DFT results

- atomic Cl on the N-terminated ε-TaN(10-11) surface, 1.2 Cl atoms/nm², most stable site: RPBE on rescaled rev-vdW-DF2 geometries (remark: the same calculation in rev-vdW-DF2 missed its lab check on pure metals) adsorption energy (Cl taken from gaseous HCl minus ½ H2, negative if exothermic) -2.03 eV
- zinc-blende gallium phosphide [#216], (O_P–Zn_Ga) defect complex, charge -1, spin 1/2, about Cs symmetry, nucleus: Ga with 3 P at 2.38 to 2.39 Å, with the most spin: PBEsol on HSE06 geometries (remark: this charge is never the stable one) net spin on the atom (in its Voronoi cell) 0.306 electrons
- amorphous gallium zinc oxide with an atomic Ga:Zn ratio of 1:5, O atom (bonded to 4 Zn; 3.21 Å from the defect) at an O vacancy (charge 0; the missing O was bonded to 5 Zn; nearest metals Zn at 1.9 Å, Zn at 2.0 Å, Zn at 2.1 Å, Zn at 2.4 Å and Zn at 2.6 Å): r²SCAN (remark: not checked against measurements; a learned potential made the glass; with the core hole its sign may differ) initial-state O 1s binding-energy shift (relative to its element's mean in the defect-free film) 0.16 eV, initial-state O 1s binding-energy shift (relative to the same atom without the defect) 0.06 eV
- the reaction HI* → H* + I* on Si-terminated tetragonal WSi2(112) precovered with 14.5 F per nm², 1.24 nm² cell: RPBE//rev-vdW-DF2 (remark: the surface itself rearranges; the layer rearranges into a lower form than its reference; the layer has a lower arrangement that the search missed; counts from the reactant's rearranged layer; the top may be too high, as its layer is in a higher form than the reactant's; may include a further rebuilding of the surface) activation barrier from the adsorbed reactant 1.31 eV
- amorphous indium gallium oxide with an atomic In:Ga ratio of 1:5, O atom (bonded to 3 In and 1 Ga; 3.07 Å from the defect) at interstitial H (charge -1; as H on metal; nearest metals Ga at 1.5 Å, Ga at 2.7 Å, Ga at 2.9 Å, In at 3.2 Å and Ga at 3.3 Å): r²SCAN (remark: not checked against measurements; a learned potential made the glass; usually not the lowest form at this charge; includes a lasting rearrangement of the glass; without the cell's charged background, about 0.2 eV higher per unit of positive charge; with the core hole its sign may differ) initial-state O 1s binding-energy shift (relative to its element's mean in the defect-free film) -0.05 eV, initial-state O 1s binding-energy shift (relative to the same atom without the defect) -0.08 eV
- bond-breaking step CH3CH2I* → CH3CHI* + hydrogen adatom on iridium (111) with a preadsorbed CH2CHCH2 density of 2.9 nm⁻², slab area 1.03 × 10⁻¹⁴ cm² per cell: optB88-vdW//rev-vdW-DF2 (remark: the same calculation in rev-vdW-DF2 missed its lab check on clean surfaces' barriers; the layer rearranges into a higher form than its reference, and a lower one may exist) activation barrier from the adsorbed reactant 1.11 eV, reverse activation barrier from the separately adsorbed products 1.14 eV, energy of the transition state less that on the clean surface, both relative to the gas 0.61 eV
- clean Ge(100)-p(2×2) with buckled dimers, Sn atom (in C6H18N3Sn; bonded to 3 N) of reacted Sn(NMe2)4 (split into C6H18N3Sn (on Ge) and C2H6N (on Ge)), surface coverage 0.78 nm⁻²: HSE06 ΔSCF on r2SCAN+rVV10 geometries (remark: its lab check passed, but had no case like this; its calibration, in a metal, may not carry over; other products may be lower) core-level Sn 3d5/2 binding energy (from the vacuum level of the adsorbate-free surface, calibrated to one measured line) 490.99 eV
- zinc-blende cadmium telluride, (P_Te–P_Te) defect complex, charge +1, C2v symmetry, local vibrational mode: the 3rd highest of 5, shared by the defect's P and P: r²SCAN angle of the motion from a ⟨110⟩ direction (for the other of the defect's two P) 0 degrees